Calculated properties

triclinic C₁₂H₁₆Br₂O₂ [P-1, #2] was studied in r2SCAN+rVV10, where its ΔE_f equals -0.20 eV atom⁻¹.

tetragonal TaWMo₂ [P4/mmm, #123] was studied in DFT-r2SCAN, where its ΔE_f equals -0.14 eV atom⁻¹.

trigonal CsSrAsBr₆ [P312, #149] was studied in r2SCAN+rVV10, where its ΔE_f equals -1.42 eV atom⁻¹.

Within DFT-r2SCAN, tetragonal Ni₅Si₃ [I4cm, #108] is found to have a ΔE_f of -0.46 eV atom⁻¹.

orthorhombic YMnSi [Pnma, #62] was studied in DFT-r2SCAN, where its ΔE_f equals -0.66 eV atom⁻¹.

Within r2SCAN+U, cubic Ba₂MnIrO₆ [Fm-3m, #225] is found to have a ΔE_f of -2.21 eV atom⁻¹.

Within DFT-r2SCAN, monoclinic Sr₃Cu₃(PO₄)₄ [P2₁/c, #14] is found to have a ΔE_f of -2.43 eV atom⁻¹.

Within r2SCAN+rVV10, monoclinic CsK(OH)I [P2₁/m, #11] is found to have a ΔE_f of -1.57 eV atom⁻¹.

Within r2SCAN+rVV10, monoclinic La₄SnAs₂Te [P2/m, #10] is found to have a ΔE_f of -1.62 eV atom⁻¹.

LiTlCeBr6 [P-31c] was studied in r2SCAN+rVV10, where its ΔE_f equals -1.56 eV atom⁻¹.

Within DFT-r2SCAN, tetragonal PaNpO₄ [P4/mmm, #123] is found to have a ΔE_f of -3.85 eV atom⁻¹.

Within DFT-r2SCAN, triclinic CuGe₁₂Si₁₆P₃ [P1, #1] is found to have a ΔE_f of 0.02 eV atom⁻¹.

rhombohedral bismuth scandium oxide [R3m, #160] was studied in DFT-r2SCAN, where its ΔE_f equals -2.52 eV atom⁻¹.

Within r2SCAN+rVV10, Rb2CaEuSb2 [P-4m2] is found to have a ΔE_f of -0.95 eV atom⁻¹.

cubic Cs₂SrCoF₆ [Fm-3m, #225] was studied in r2SCAN+U, where its ΔE_f equals -3.18 eV atom⁻¹.

CaAu5In2 [Immm] was studied in DFT-r2SCAN, where its ΔE_f equals -0.40 eV atom⁻¹.

monoclinic Zr₄Ti₂In₃C₃ [C2/c, #15] was studied in DFT-r2SCAN, where its ΔE_f equals -0.80 eV atom⁻¹.

Within DFT-r2SCAN, orthorhombic MoNi₁₄Rh [Amm2, #38] is found to have a ΔE_f of 0.04 eV atom⁻¹.

TiVCo2 [P4/mmm] was studied in DFT-r2SCAN, where its ΔE_f equals -0.27 eV atom⁻¹.

Within DFT-r2SCAN, tetragonal Zn₂Ga₂Sn [I4/mmm, #139] is found to have a ΔE_f of 0.11 eV atom⁻¹.

Within DFT-r2SCAN, tetragonal MgPd₅Sb [P4/mmm, #123] is found to have a ΔE_f of -0.51 eV atom⁻¹.

Within r2SCAN+rVV10, triclinic C₁₄H₁₂N₂O₄Pb [P-1, #2] is found to have a ΔE_f of -0.32 eV atom⁻¹.

tetragonal MgCu₅Ge₂ [P4/mmm, #123] was studied in DFT-r2SCAN, where its ΔE_f equals 0.03 eV atom⁻¹.

Within DFT-r2SCAN, orthorhombic Au₃GeBi [Imma, #74] is found to have a ΔE_f of 0.07 eV atom⁻¹.

orthorhombic BaSrMg₁₀ [Pmmm, #47] was studied in DFT-r2SCAN, where its ΔE_f equals -0.06 eV atom⁻¹.

Within DFT-r2SCAN, Zr3Ni4Ge4 [Immm] is found to have a ΔE_f of -0.76 eV atom⁻¹.

Within r2SCAN+rVV10, monoclinic LiPtBr₄ [P2₁/c, #14] is found to have a ΔE_f of -0.77 eV atom⁻¹.

Within r2SCAN+U, rhombohedral Bi₂NiTiO₆ [R3, #146] is found to have a ΔE_f of -1.92 eV atom⁻¹.

Within DFT-r2SCAN, cubic ZrNiCuZn [F-43m, #216] is found to have a ΔE_f of -0.29 eV atom⁻¹.

Within r2SCAN+rVV10, orthorhombic HgCdS₂ [Pnma, #62] is found to have a ΔE_f of -0.42 eV atom⁻¹.

Within r2SCAN+rVV10, hexagonal dicesium sulfide [P6₃/mmc, #194] is found to have a ΔE_f of -1.25 eV atom⁻¹. As measured, Cs2S (Pnma) has a formation enthalpy of -87 kcal/mol (298 K).

rhombohedral Rb₃Pt₂O₆ [R-3, #148] was studied in DFT-r2SCAN, where its ΔE_f equals -1.13 eV atom⁻¹.